Computed values

Sr6SnGeO2 (Imm2, No. 44) by SevenNet-l3i5 (machine-learned potential) -> volume 27.1 Å³/atom